DFT results

PBEsol ΔSCF on HSE06+D3(BJ) geometries predicts that a Se atom (bonded to 3 W at 2.49 to 2.52 Å; 3.0 Å from the defect's centre; 1.7 Å into the monolayer WSe2 from the interface) at an O dangling bond (backed by two Hf) with Cl in place of the O (charge 0; 0.9 Å into the amorphous HfO2 from the interface) in a stack of a-HfO2 on monolayer WSe2 (remark: atoms' shifts narrowly missed their lab check; one small model of the interface) has a core-level Se 3d binding-energy shift (relative to the same atom without the defect) of -0.17 eV, an initial-state part of the Se 3d shift (relative to the same atom without the defect) of -0.17 eV and a final-state (screening) part of the Se 3d shift (relative to the same atom without the defect) of 0.00 eV.
PBEsol ΔSCF on r²SCAN geometries gives interstitial H in zinc-blende ZnSe (space group F-43m) (charge -1, atom: Se with 4 Zn at 2.42 to 2.90 Å, 4.7 Å from the defect) (remark: such values missed their lab check, which had only other elements) a core-level Se 3d binding-energy shift (relative to the perfect crystal) of -0.63 eV.